First-principles data

Crystal & Symmetry & Case & Theory & Remark & Result \\
\hline
polar orthorhombic (Pca21) Hf$_{0.5}$Zr$_{0.5}$O$_{2}$ with Ba on 3.12% of the cation sites and compensating vacancies on 1.56% of the O sites & - & 0% biaxial strain relative to the polar phase's (111) plane, lowest-energy orientation for this phase, one Zr$_{16}$Hf$_{15}$BaO$_{63}$ SQS cell & GGA-PBEsol & not checked against measurements & energy relative to the polar Pca21 film 0.0 meV per formula unit \\
ZrN & Fm$\bar{3}$m, No. 225 & stretched along [111] with all other stress components relaxed to a constant 8 GPa hydrostatic pressure, stress and strain in excess of their hydrostatic values & RPBE & - & true tensile stress (at 1% tensile strain) 3.14 GPa; true tensile stress (at 2.5% tensile strain) 7.87 GPa; true tensile stress (at 5% tensile strain) 15.7 GPa; true tensile stress (at 7.5% tensile strain) 23.5 GPa; true tensile stress (at 10% tensile strain) 31.3 GPa; true tensile stress (at 12.5% tensile strain) 38.9 GPa \\
SiMe3(NHSiMe3) adsorbed on bare monoclinic HfO2(001) & - & coverage 0.95 per nm², reacted: split into SiC3H10N (on Hf) and SiC3H9 (on O), 1 Si-N bond opened & r2SCAN+rVV10 & not checked against measurements; the surface is metastable, as it has a lower form; other products may be lower & reactive adsorption energy from the gas (negative if exothermic) -3.08 eV \\
H–H bond breaking (H$_{2}$* → 2 H*) on Mo(321) at an acac precoverage of 2.4 per nm² & - & 1.67 nm² cell, acac: acetylacetonate & harmonic transition-state theory on optB88-vdW//rev-vdW-DF2 & the same calculation in rev-vdW-DF2 missed its lab check on clean surfaces' barriers & log10 of the backward rate constant in s⁻¹ (300 °C, per site at unit coverages) 3.7; log10 of the reaction probability per collision from the gas (300 °C, if the layer doesn't block it) 0.0 \\
germanium at the Σ5 (310)[001] symmetric tilt grain boundary in fcc rhodium & - & solute on the Rh site 0.6 Å away from the interface plane, boundary area of 0.91 nm² per solute atom & r²SCAN & this method missed its lab check & segregation energy from a substitutional site in bulk Rh (negative if bound) -0.62 eV \\
amorphous 5:1:3 indium-gallium-zinc oxide & - & O atom (bonded to 2 In and 1 Zn; to 3 In and 1 Zn without the defect; 2.40 Å from the defect) at interstitial H (charge -1; as a hydroxyl; nearest metals In at 2.3 Å, Zn at 2.5 Å, In at 2.5 Å, In at 2.7 Å and Zn at 3.0 Å) & HSE06 on r2SCAN geometries & such values missed their lab check; a learned potential made the glass; metals trap two of the electrons, and in HSE06 such forms are almost never as stable as charge +1; includes a lasting rearrangement of the glass & quadrupole coupling C_Q of ¹⁷O 5.00 MHz \\
monoclinic ZrO$_{2}$ & - & substitutional Cr on the Zr site, in the q = +2 charge state & r²SCAN & such values missed their lab check, which had only other elements; metastable, as the same atoms form a lower defect; the ground state's spin is unsure & initial-state Zr 3d binding-energy shift from the perfect crystal (one atom 3.2 Å from the defect's centre) 0.37 eV; initial-state Zr 3d binding-energy shift from the perfect crystal (one atom 3.4 Å from the defect's centre) 0.39 eV; initial-state Zr 3d binding-energy shift from the perfect crystal (one atom 3.5 Å from the defect's centre) 0.21 eV; initial-state Zr 3d binding-energy shift from the perfect crystal (one atom 3.6 Å from the defect's centre, the lower in value of 2 sorts there) 0.23 eV; initial-state Zr 3d binding-energy shift from the perfect crystal (one atom 3.6 Å from the defect's centre, the higher in value of 2 sorts there) 0.35 eV; initial-state Zr 3d binding-energy shift from the perfect crystal (mean over 2 atoms 3.9 Å from the defect's centre) 0.57 eV \\
α-cristobalite SiO$_{2}$ (101) with a trimethylsiloxy grafting density of 2.4 nm⁻² and a surface OH density of 2.4 nm⁻² & - & C atom (in C5H8O2; bonded to 3 H and C; one of 2 alike) of reacted acetylacetone (enol) (turned into C6H11O2 (with CH3 from the slab, on Si)), adsorbed at a surface density of 0.61 × 10¹⁴ per cm² & HSE06 ΔSCF on r2SCAN+rVV10 geometries & not checked against measurements; one of several forms of this termination; other products may be lower & core-level C 1s binding-energy shift (relative to C bonded to 3 H and C in gaseous Hacac, a mean over 2 such atoms) -1.69 eV \\